EAM (force field) run on PdAu4Ag3 (100) surface in I4/mmm, No. 139, 4.0 Å thick finished: surface energy = 1.12 J/m²
BEEF-vdW run on ZnBi2O4 in C2/m, (010) surface, 5.1 Å film (remark: doubtful: it includes the strain energy of another functional's geometry) finished: surface energy = 0.68 J/m²
PBEsol run on Ba4Sr3Ca2 (100) surface in C2/m, No. 12, 9.0 Å thick finished: surface energy = 0.47 J/m²
PBEsol run on NaLi2LaP2 in P-3m1, (11-20) surface, 4.3 Å film finished: surface energy = 0.77 J/m²
r2SCAN run on Th2N2Se in P-3m1, (11-20) surface, 4.0 Å film finished: surface energy = 1.12 J/m²
PBEsol run on RuIr3 (110) surface in P4/mmm, No. 123, 7.6 Å thick finished: surface energy = 3.44 J/m²
HSE06 run on Sr3AsBi (100) surface in Pmmn, No. 59, 7.2 Å thick finished: surface energy = 0.70 J/m²
rMS-RPBEl run on MgZrPtPd (110) surface in F-43m, No. 216, 6.9 Å thick (remark: doubtful: it includes the strain energy of another functional's geometry) finished: surface energy = 1.36 J/m²
HSE12s run on AgCuSn (110) surface in F-43m, No. 216, 10.7 Å thick (remark: doubtful: it includes the strain energy of another functional's geometry) finished: surface energy = 0.80 J/m²
SG4 run on Mg4Pt2InAl (11-20) surface in P-6m2, No. 187, 11.2 Å thick (remark: doubtful: it includes the strain energy of another functional's geometry) finished: surface energy = 1.23 J/m²
PET-OMAD-S (machine-learned potential) run on Au4Cu2Zn3 (001) surface in C2/m, No. 12, 5.9 Å thick finished: surface energy = 0.98 J/m²
r2SCAN run on Nb4SnC2S (11-20) surface in P-6m2, No. 187, 4.9 Å thick finished: surface energy = 2.00 J/m²
SevenNet-0 (machine-learned potential) run on La3Co (001) surface in Pnma, No. 62, 13.0 Å thick finished: surface energy = 0.57 J/m²
MACE-MPA-0 (machine-learned potential) run on CdSnHg2Se4 (110) surface in Pmn21, No. 31, 11.4 Å thick finished: surface energy = 0.05 J/m²
MACE-MPA-0 (machine-learned potential) run on PtNi2Cu3 (010) surface in Cm, No. 8, 5.2 Å thick finished: surface energy = 1.73 J/m²
PET-MAD-S 1.6 (machine-learned potential) run on Ag2CdGeS4 in I-42m, (100) surface, 13.9 Å film finished: surface energy = 0.67 J/m²
PET-OMAD-S (machine-learned potential) run on MgY2 (001) surface in Cmcm, No. 63, 13.5 Å thick finished: surface energy = 0.86 J/m²
PBEsol+D3(BJ) run on CsSrBr3 (11-20) surface in R3c, No. 161, 12.5 Å thick (remark: doubtful: it includes the strain energy of another functional's geometry) finished: surface energy = 0.35 J/m²
LDA run on LaAu2Ag2 (100) surface in I4/mmm, No. 139, 8.0 Å thick (remark: doubtful: it includes the strain energy of another functional's geometry) finished: surface energy = 1.25 J/m²
PBEsol run on CaAs2 (010) surface in Pnma, No. 62, 9.4 Å thick finished: surface energy = 0.64 J/m²
LDA run on Nb4B2SnS in P-6m2, (11-20) surface, 4.9 Å film (remark: doubtful: it includes the strain energy of another functional's geometry) finished: surface energy = 2.76 J/m²
LDA run on Ni3P (001) surface in Cmcm, No. 63, 9.9 Å thick (remark: doubtful: it includes the strain energy of another functional's geometry) finished: surface energy = 2.40 J/m²
r2SCAN run on RaAgPoF (101) surface in P4/nmm, No. 129, 8.4 Å thick finished: surface energy = 0.41 J/m²
r2SCAN run on Hf2TiN3 (100) surface in P21/m, No. 11, 5.4 Å thick finished: surface energy = 2.70 J/m²